Simulation summary

| Compound | Space group | System | Method | Electronic density of states near the Fermi level (within about 0.2 eV) [states/eV per atom] | Average band velocity magnitude at E<sub>F</sub> [10⁵ m/s] |
|---|---|---|---|---|---|
| Sc<sub>2</sub>RuIn | P4/mmm, No. 123 | under 1 GPa pressure | LDA | 0.369 | 5.667 |